Relaxed structures from a DFT study of P on C's site at the C core of the 90° Shockley partial in SiC (F-43m)

They can include metastable forms and reference structures, such as a clean host or a free molecule. Learned potentials proposed many of the starting structures, and made any amorphous part.

The defect in the dipole's cell (C287PSi288, charge +1), relaxed in r2SCAN:
576
Lattice="15.0888 -15.1411 0.0158 16.9147 15.1411 -0.0209 0 0 12.3218" pbc="T T T"
Si 17.46 -12.284 0.012
C 12.055 -10.414 0.011
Si 13.84 -9.776 0.011
C 8.442 -7.876 0.018
C 13.823 -7.882 0.007
Si 15.607 -7.255 0.006
C 15.641 -5.364 0.005
C 20.929 -5.38 0.004
Si 22.704 -4.791 0.021
Si 6.6 -4.691 0.011
Si 17.426 -4.737 0.003
C 22.76 -2.891 0.019
C 27.856 -2.921 0.014
C 6.524 -2.801 0.006
C 17.529 -2.846 0.001
Si 2.878 -2.194 0.012
Si 14.028 -2.198 0.002
C 2.619 -0.307 0.033
C 14.286 -0.315 0.002
Si 0.818 0.322 0.006
Si 6.051 0.362 0.017
C 16.274 2.21 -0.003
C 27.269 2.152 0.012
Si 18.072 2.845 -0.005
Si 29.054 2.833 -0.002
Si 12.822 2.896 -0.001
C 18.152 4.734 0
C 23.543 4.697 0.032
C 12.867 4.761 0.004
Si 25.351 5.343 0.008
Si 14.629 5.376 0.002
Si 19.946 5.36 0.004
C 9.342 7.239 -0.004
C 14.638 7.253 0.005
C 19.966 7.256 0.002
Si 11.109 7.839 0.022
Si 16.402 7.887 0
Si 21.754 7.893 0.007
C 16.366 9.774 -0.004
C 21.731 9.792 -0.004
Si 12.836 10.347 0.008
Si 18.13 10.41 -0.007
C 18.034 12.299 -0.014
Si 14.487 12.9 -0.012
Si 10.91 0.5 0.137
Si 23.532 2.783 0.081
C 11.091 9.702 0.053
Si 24.54 -2.318 0.17
C 25.126 -0.487 0.7
Si 8.811 0.505 1.165
C 9.409 -2.731 1.448
C 26.642 -0.498 1.357
C 14.74 -10.405 1.55
C 20.031 -10.366 1.53
Si 16.508 -9.77 1.548
C 11.13 -7.884 1.547
C 16.492 -7.883 1.545
C 21.777 -7.881 1.537
Si 12.93 -7.252 1.548
Si 18.262 -7.251 1.543
Si 23.548 -7.297 1.549
C 12.964 -5.352 1.547
C 18.292 -5.368 1.542
C 7.549 -5.293 1.548
Si 20.065 -4.756 1.545
Si 9.366 -4.657 1.508
Si 14.769 -4.73 1.546
C 20.149 -2.869 1.538
C 14.873 -2.837 1.548
Si 11.335 -2.151 1.526
Si 16.686 -2.205 1.541
C 22.171 -0.381 1.488
C 16.919 -0.318 1.531
Si 18.731 0.314 1.509
Si 30.199 0.312 1.525
C 3.261 2.23 1.534
C 13.645 2.218 1.54
C 18.952 2.202 1.53
C 8.447 2.319 1.465
Si 15.42 2.85 1.54
Si 20.783 2.815 1.538
Si 4.983 2.904 1.516
Si 10.198 2.944 1.524
C 15.495 4.736 1.541
C 20.842 4.715 1.544
C 26.243 4.67 1.54
C 10.22 4.793 1.537
Si 6.697 5.401 1.507
Si 11.99 5.375 1.544
Si 17.272 5.37 1.54
C 17.291 7.26 1.54
Si 13.751 7.867 1.547
Si 19.07 7.894 1.54
C 19.042 9.789 1.536
Si 15.47 10.391 1.539
Si 20.821 10.435 1.535
C 15.38 12.277 1.529
Si 17.119 12.93 1.527
C 16.901 14.821 1.525
C 13.057 -12.935 1.551
Si 14.821 -12.293 1.553
Si 11.134 -9.799 1.554
Si 7.543 -7.223 1.56
C 23.546 -5.445 1.556
Si 25.297 -4.844 1.624
C 3.826 -2.811 1.556
Si 21.921 -2.274 1.553
Si 26.986 -2.341 1.568
Si 5.611 -2.142 1.569
C 5.338 -0.255 1.614
C 11.752 -0.3 1.588
Si 3.484 0.344 1.565
Si 13.494 0.327 1.558
Si 26.274 2.737 1.561
Si 22.648 5.342 1.57
C 11.993 7.237 1.557
C 22.665 7.26 1.55
C 13.72 9.745 1.55
C 25.274 -2.995 1.712
C 24.377 2.117 1.66
Si 23.913 0.245 1.898
C 9.089 -0.276 2.892
Si 8.599 -2.102 3.021
C 29.298 -0.337 3.02
Si 21.331 0.271 3.02
Si 27.437 0.267 2.978
Si 7.577 2.947 3.014
C 7.58 4.802 3.041
C 15.718 -12.925 3.091
Si 17.468 -12.285 3.094
C 12.053 -10.419 3.09
C 17.396 -10.401 3.087
Si 13.837 -9.779 3.088
Si 19.151 -9.76 3.081
C 8.441 -7.879 3.096
C 13.824 -7.885 3.086
C 19.132 -7.887 3.082
Si 15.608 -7.255 3.085
Si 20.895 -7.276 3.079
Si 10.236 -7.227 3.084
C 15.645 -5.365 3.083
C 20.905 -5.416 3.083
C 10.256 -5.3 3.071
Si 22.67 -4.849 3.089
Si 12.079 -4.702 3.087
Si 17.429 -4.736 3.082
Si 6.652 -4.632 3.094
C 22.678 -3.02 3.085
C 27.862 -2.912 3.109
C 12.161 -2.805 3.096
C 17.532 -2.847 3.079
C 6.646 -2.666 3.092
Si 2.871 -2.196 3.091
Si 14.018 -2.191 3.09
Si 19.32 -2.224 3.076
C 2.629 -0.306 3.09
C 14.287 -0.308 3.112
C 19.539 -0.334 3.055
Si 0.832 0.324 3.076
Si 10.86 0.346 3.09
Si 16.089 0.325 3.087
C 11.013 2.236 3.059
C 16.28 2.212 3.078
C 21.653 2.16 3.095
C 27.25 2.166 3.069
C 5.822 2.353 3.068
Si 18.077 2.846 3.074
Si 29.04 2.825 3.064
Si 12.787 2.851 3.075
C 12.847 4.731 3.082
C 18.156 4.738 3.078
C 23.542 4.691 3.128
Si 25.351 5.336 3.087
Si 9.343 5.396 3.072
Si 14.618 5.36 3.081
Si 19.951 5.365 3.082
C 14.632 7.242 3.085
C 9.34 7.251 3.08
C 19.975 7.269 3.08
Si 11.11 7.841 3.1
Si 16.398 7.881 3.081
Si 21.768 7.915 3.084
C 11.097 9.696 3.126
C 16.364 9.768 3.079
C 21.762 9.835 3.076
Si 12.836 10.35 3.097
Si 18.128 10.407 3.075
C 18.03 12.296 3.067
Si 14.478 12.913 3.061
Si 6.014 0.502 3.216
Si 23.526 2.771 3.184
Si 24.359 -2.351 3.261
C 23.837 -0.512 3.733
Si 8.105 0.511 4.25
C 22.299 -0.502 4.405
C 26.748 -0.381 4.548
C 8.437 2.32 4.549
C 13.042 -12.937 4.625
Si 14.813 -12.298 4.63
C 14.736 -10.408 4.629
C 20.03 -10.363 4.63
Si 11.152 -9.775 4.63
Si 16.505 -9.773 4.627
C 11.14 -7.87 4.623
C 16.489 -7.886 4.625
C 21.778 -7.88 4.62
Si 18.258 -7.256 4.622
Si 23.548 -7.288 4.635
Si 7.542 -7.224 4.636
Si 12.936 -7.246 4.625
C 12.971 -5.351 4.621
C 18.287 -5.375 4.623
C 23.547 -5.43 4.641
C 7.548 -5.297 4.633
Si 20.059 -4.769 4.621
Si 9.364 -4.66 4.623
Si 14.773 -4.729 4.623
C 20.134 -2.893 4.619
C 3.809 -2.83 4.625
C 14.882 -2.841 4.623
C 9.401 -2.733 4.619
Si 21.903 -2.332 4.606
Si 26.97 -2.277 4.631
Si 16.692 -2.205 4.619
Si 5.576 -2.143 4.629
C 16.93 -0.318 4.619
Si 3.422 0.336 4.649
Si 13.427 0.339 4.647
Si 18.728 0.318 4.599
Si 30.166 0.31 4.578
C 3.254 2.23 4.623
C 13.633 2.22 4.62
C 18.943 2.207 4.615
Si 15.417 2.847 4.617
Si 20.765 2.827 4.616
Si 26.345 2.816 4.636
Si 4.979 2.91 4.62
Si 10.193 2.899 4.597
C 15.492 4.734 4.621
C 20.836 4.726 4.625
C 26.28 4.717 4.621
C 10.216 4.765 4.607
Si 6.699 5.399 4.593
Si 11.985 5.364 4.623
Si 17.272 5.367 4.619
Si 22.641 5.358 4.643
C 11.991 7.228 4.633
C 17.29 7.256 4.621
C 22.661 7.269 4.628
Si 13.751 7.861 4.627
Si 19.069 7.889 4.621
C 13.723 9.736 4.628
C 19.038 9.781 4.615
Si 15.468 10.393 4.617
Si 20.816 10.425 4.615
C 15.377 12.284 4.606
Si 17.118 12.932 4.605
C 16.896 14.824 4.589
Si 25.305 -4.834 4.676
C 25.284 -2.978 4.73
Si 11.291 -2.153 4.65
C 5.164 -0.281 4.683
C 11.569 -0.269 4.694
C 24.559 2.149 4.733
Si 25.005 0.264 4.924
C 7.825 -0.283 5.96
Si 21.485 0.266 6.032
Si 19.329 -2.222 6.149
Si 8.319 -2.136 6.093
C 19.619 -0.336 6.099
C 29.365 -0.34 6.131
Si 16.08 0.324 6.148
Si 27.575 0.265 6.086
C 21.686 2.164 6.132
C 5.873 2.257 6.145
Si 7.587 2.933 6.101
C 7.578 4.789 6.127
Si 9.344 5.381 6.146
C 18.034 12.299 6.149
Si 14.479 12.906 6.144
C 15.71 -12.926 6.173
Si 17.46 -12.284 6.173
C 12.055 -10.412 6.171
C 17.395 -10.397 6.168
Si 13.839 -9.775 6.17
Si 19.148 -9.744 6.162
C 8.442 -7.874 6.177
C 13.823 -7.881 6.167
C 19.136 -7.869 6.163
Si 15.608 -7.254 6.166
Si 20.905 -7.258 6.16
Si 10.242 -7.234 6.164
C 15.643 -5.363 6.165
C 20.927 -5.382 6.165
C 10.271 -5.325 6.151
Si 22.7 -4.795 6.178
Si 6.6 -4.691 6.172
Si 12.089 -4.713 6.161
Si 17.429 -4.735 6.162
C 22.755 -2.904 6.179
C 27.853 -2.921 6.166
C 6.525 -2.801 6.168
C 12.192 -2.823 6.16
C 17.535 -2.845 6.16
Si 2.878 -2.194 6.174
Si 14.028 -2.197 6.162
C 2.618 -0.307 6.196
C 14.286 -0.314 6.162
Si 0.816 0.322 6.169
Si 6.051 0.362 6.178
C 16.274 2.212 6.157
C 27.27 2.16 6.166
C 11.069 2.345 6.152
Si 18.073 2.846 6.153
Si 23.536 2.797 6.196
Si 29.05 2.834 6.155
Si 12.822 2.896 6.16
C 18.152 4.735 6.161
C 23.545 4.704 6.179
C 12.867 4.762 6.165
Si 25.353 5.345 6.162
Si 14.628 5.376 6.163
Si 19.946 5.36 6.164
C 9.341 7.237 6.155
C 14.638 7.253 6.167
C 19.966 7.256 6.163
Si 11.109 7.837 6.173
Si 16.402 7.887 6.162
Si 21.754 7.894 6.167
C 11.091 9.698 6.194
C 16.366 9.774 6.159
C 21.731 9.793 6.158
Si 12.835 10.348 6.164
Si 18.13 10.41 6.155
Si 24.523 -2.335 6.31
Si 10.91 0.5 6.298
C 25.068 -0.512 6.729
Si 8.811 0.505 7.327
C 26.587 -0.498 7.478
C 9.409 -2.73 7.609
C 22.155 -0.373 7.643
Si 18.733 0.314 7.65
C 8.447 2.319 7.626
C 13.053 -12.934 7.709
Si 14.817 -12.294 7.713
C 14.739 -10.405 7.71
C 20.03 -10.368 7.691
Si 11.136 -9.795 7.712
Si 16.507 -9.771 7.708
C 11.131 -7.882 7.708
C 16.49 -7.884 7.706
C 21.774 -7.886 7.697
Si 12.931 -7.25 7.708
Si 18.26 -7.253 7.704
Si 23.545 -7.306 7.708
Si 7.544 -7.223 7.719
C 23.543 -5.454 7.716
C 12.965 -5.351 7.708
C 18.29 -5.369 7.703
C 7.549 -5.293 7.708
Si 20.063 -4.758 7.704
Si 9.367 -4.657 7.669
Si 14.769 -4.729 7.706
C 20.147 -2.868 7.699
C 3.826 -2.811 7.718
C 14.874 -2.837 7.707
Si 21.919 -2.281 7.702
Si 26.979 -2.335 7.71
Si 11.335 -2.151 7.687
Si 16.687 -2.205 7.697
Si 5.611 -2.142 7.73
C 11.752 -0.3 7.749
C 16.92 -0.318 7.682
Si 3.484 0.344 7.726
Si 13.494 0.328 7.718
Si 30.178 0.313 7.676
C 3.26 2.229 7.695
C 13.645 2.218 7.701
C 18.956 2.201 7.687
Si 26.282 2.749 7.702
Si 15.421 2.85 7.7
Si 20.787 2.814 7.688
Si 4.982 2.903 7.677
Si 10.198 2.944 7.685
C 15.495 4.736 7.703
C 20.845 4.713 7.703
C 26.246 4.678 7.698
C 10.219 4.793 7.698
Si 22.651 5.339 7.726
Si 6.696 5.397 7.667
Si 11.989 5.375 7.704
Si 17.273 5.369 7.701
C 11.991 7.238 7.715
C 17.291 7.259 7.702
C 22.667 7.257 7.71
Si 13.749 7.869 7.708
Si 19.071 7.893 7.702
C 13.716 9.748 7.71
C 19.042 9.788 7.698
Si 15.466 10.394 7.699
Si 20.822 10.434 7.697
C 15.374 12.28 7.687
Si 17.114 12.93 7.686
C 16.889 14.822 7.682
Si 25.304 -4.88 7.765
C 25.286 -3.037 7.832
C 5.338 -0.256 7.775
Si 23.906 0.338 7.834
C 24.382 2.16 7.779
C 9.089 -0.276 9.053
Si 27.406 0.272 9.137
C 17.394 -10.403 9.248
Si 13.837 -9.78 9.249
Si 19.148 -9.764 9.241
C 13.823 -7.886 9.247
C 19.128 -7.891 9.243
Si 15.607 -7.256 9.245
Si 20.891 -7.285 9.24
Si 10.238 -7.225 9.245
C 15.643 -5.366 9.244
C 20.895 -5.426 9.245
C 10.256 -5.299 9.232
Si 22.658 -4.874 9.25
Si 12.08 -4.702 9.247
Si 17.426 -4.738 9.242
C 22.662 -3.038 9.248
C 17.527 -2.849 9.239
Si 19.31 -2.228 9.233
Si 8.6 -2.102 9.182
C 2.626 -0.306 9.249
C 19.512 -0.336 9.207
C 29.279 -0.335 9.176
Si 0.828 0.323 9.232
Si 16.092 0.324 9.245
Si 21.276 0.288 9.157
C 11.013 2.236 9.22
C 16.282 2.211 9.238
C 27.239 2.171 9.226
C 5.821 2.352 9.229
Si 18.08 2.843 9.233
Si 29.038 2.824 9.222
Si 7.577 2.946 9.175
Si 12.787 2.852 9.236
C 12.846 4.733 9.243
C 18.158 4.736 9.238
C 7.579 4.8 9.202
Si 25.356 5.34 9.246
Si 9.342 5.394 9.233
Si 14.617 5.361 9.242
Si 19.953 5.363 9.243
C 9.339 7.248 9.242
C 14.63 7.243 9.246
C 19.977 7.266 9.241
Si 16.397 7.882 9.242
Si 21.77 7.911 9.246
C 16.362 9.769 9.238
C 21.763 9.832 9.237
Si 18.126 10.407 9.235
C 18.028 12.296 9.227
Si 14.472 12.916 9.219
C 15.715 -12.926 9.251
Si 17.466 -12.286 9.254
C 12.052 -10.418 9.25
C 8.442 -7.878 9.257
Si 6.652 -4.633 9.255
C 27.851 -2.902 9.264
C 12.162 -2.804 9.256
C 6.646 -2.667 9.253
Si 2.87 -2.197 9.251
Si 14.018 -2.191 9.25
C 14.289 -0.308 9.271
Si 10.861 0.346 9.251
C 21.652 2.157 9.256
Si 23.532 2.77 9.339
C 23.547 4.686 9.29
Si 11.11 7.835 9.261
C 11.095 9.69 9.286
Si 12.832 10.353 9.255
Si 24.402 -2.534 9.376
Si 6.014 0.502 9.377
P 23.808 -0.454 9.95
Si 8.105 0.51 10.411
C 22.119 -0.503 10.622
C 26.777 -0.377 10.746
Si 30.167 0.309 10.733
C 8.437 2.32 10.71
C 16.896 14.824 10.746
C 13.038 -12.939 10.785
Si 14.812 -12.299 10.79
C 14.734 -10.41 10.79
C 20.029 -10.364 10.791
Si 11.158 -9.767 10.791
Si 16.504 -9.775 10.788
C 11.143 -7.866 10.785
C 16.486 -7.889 10.787
C 21.778 -7.882 10.781
Si 18.255 -7.26 10.783
Si 23.547 -7.293 10.798
Si 7.543 -7.226 10.798
Si 12.937 -7.244 10.786
C 18.28 -5.38 10.784
C 23.548 -5.434 10.804
C 7.549 -5.298 10.794
C 12.971 -5.35 10.783
Si 20.049 -4.779 10.784
Si 9.364 -4.66 10.784
Si 14.773 -4.729 10.784
C 20.114 -2.905 10.782
C 3.808 -2.83 10.785
C 14.881 -2.841 10.784
C 9.401 -2.733 10.78
Si 21.873 -2.363 10.78
Si 26.977 -2.28 10.802
Si 11.292 -2.153 10.811
Si 16.688 -2.206 10.781
Si 5.576 -2.143 10.79
C 5.164 -0.282 10.843
C 16.926 -0.32 10.781
Si 3.421 0.336 10.808
Si 13.429 0.339 10.807
Si 18.718 0.317 10.765
C 3.253 2.229 10.784
C 13.634 2.22 10.78
C 18.943 2.205 10.777
Si 15.418 2.846 10.777
Si 20.765 2.827 10.783
Si 26.362 2.846 10.799
Si 4.978 2.909 10.781
Si 10.193 2.899 10.758
C 15.492 4.734 10.781
C 20.837 4.723 10.787
C 26.288 4.733 10.784
C 10.216 4.765 10.769
Si 22.643 5.349 10.81
Si 6.698 5.397 10.754
Si 11.984 5.365 10.786
Si 17.272 5.366 10.779
C 11.989 7.231 10.799
C 17.29 7.255 10.781
C 22.663 7.263 10.791
Si 13.75 7.863 10.787
Si 19.069 7.888 10.781
C 13.719 9.74 10.788
C 19.038 9.781 10.775
Si 15.467 10.394 10.777
Si 20.816 10.424 10.775
C 15.374 12.284 10.764
Si 17.116 12.931 10.764
Si 25.314 -4.858 10.854
C 25.3 -3.002 10.906
C 11.571 -0.269 10.855
C 24.582 2.194 10.929
Si 25.161 0.393 11.343
C 7.825 -0.283 12.121
C 15.71 -12.926 12.333
C 17.395 -10.397 12.329
Si 19.148 -9.743 12.323
C 19.137 -7.869 12.324
Si 20.907 -7.257 12.322
Si 10.242 -7.235 12.326
C 10.271 -5.325 12.312
Si 12.089 -4.713 12.323
C 12.192 -2.823 12.322
Si 19.319 -2.224 12.319
Si 8.319 -2.136 12.254
C 19.593 -0.336 12.279
C 29.399 -0.345 12.299
Si 16.081 0.323 12.314
Si 21.431 0.273 12.254
Si 27.633 0.255 12.278
C 21.678 2.162 12.301
C 5.873 2.257 12.305
C 11.07 2.345 12.313
Si 7.587 2.933 12.262
C 7.579 4.789 12.288
Si 9.344 5.382 12.308
